Computed values

| Compound | Case | Theory | Remark | Stable charge with the Fermi level at the VBM of Si0.75Ge0.25 [e] | Stable charge with the Fermi level at the CBM of Si0.75Ge0.25 [e] |
|---|---|---|---|---|---|
| a Si vacancy near the interface of pseudomorphic Si0.75Ge0.25 on Si(001) | 3.4 Å into the Si0.75Ge0.25 from interface 1, at a site bonded to 4 Si | HISS | one site in one model; shallow levels aren't counted; a nearby site is lower; a lower state of another sort isn't counted | 1 | -2 |
| interstitial H near the interface of HfO2/SiO2 on Si0.75Ge0.25(001) strained to Si | 0.6 Å into the amorphous SiO2 from interface 4, the lower (001) face of Si0.75Ge0.25 against SiO2, bonded to 2 Si at charge +1, bonded to 1 Si at charge -1 | r2SCAN meta-GGA | one site in one model; shallow levels aren't counted; its depth differs with its charge | 1 | -1 |
| SiO2/Si0.75Ge0.25(001) strained to Si | Si dangling bond (backed by two Si and one Ge, a model of the Pb1 centre) near the interface, at a depth of 1.0 Å in the Si0.75Ge0.25 from interface 1 | HISS | one site in one model; shallow levels aren't counted | 0.00 | -1 |